Calculated properties

crystal & space group & system & functional & density of states within about 0.2 eV of the Fermi level [states/eV per atom] \\
\hline
hexagonal C2 Sb1 Sn1 Zr4 & P$\bar{6}$m2 & - & LDA & 0.492 \\
monoclinic Cu1 S2 Se1 Sn1 & C2/m & using the PdSnSeS$_2$ cell parameters & r2SCAN+rVV10 & 0.442 \\